Crystal  Symmetry  Method  K0 [GPa]
Ge₃N₈Si₂Sn  Pm, monoclinic  PET-OMAD-S (machine-learned potential)  164